Calculated properties

| crystal | system | theory | remark | result |
|---|---|---|---|---|
| a free-standing (111) film of 5 cation layers cut from polar orthorhombic (Pca21) Hf0.5Zr0.5O2 | polar axis c, Hf and Zr in alternate planes, with 4 H2O taken up on each face per 45 Å² cell | r2SCAN+rVV10 | not checked against measurements; some molecules are loosely bound and turn easily; sensitive to the arrangement of H; the k-mesh can miss a band edge | ionisation energy (polarization's positive face) 4.59 eV; ionisation energy (polarization's negative face) 6.04 eV; electron affinity (polarization's positive face) 1.09 eV; electron affinity (polarization's negative face) 2.54 eV; computed band gap (counting any surface states) 3.5 eV |
| substrate-free ZrO$_2$ film with a thickness of 5 cation layers, cut parallel to the (111) plane of the polar Pca21 crystal | polar axis along c, 4 H$_2$O adsorbed on each surface and 1 H⁺ transferred from the positive to the negative surface per 46 Å² cell | one-shot HSE06 on r2SCAN+rVV10 orbitals and geometries | not checked against measurements; some molecules are loosely bound and turn easily; sensitive to the arrangement of H; the k-mesh can miss a band edge | ionisation energy (polarization's positive face) 7.07 eV; ionisation energy (polarization's negative face) 6.24 eV; electron affinity (polarization's positive face) 1.37 eV; electron affinity (polarization's negative face) 0.54 eV; computed band gap (counting any surface states) 5.7 eV |
| a free-standing (110) film of 6 cation layers cut from tetragonal (P42/nmc) HfO2 | indexed on a 3.6 × 3.6 × 5.2 Å cell, 2×1 cell, bare, held to its symmetry | r2SCAN+rVV10 | not checked against measurements; keeps its phase only while its symmetry is held; the k-mesh can miss a band edge | ionisation energy (mean of both faces) 7.50 eV; electron affinity (mean of both faces) 3.59 eV; computed band gap (counting any surface states) 3.9 eV |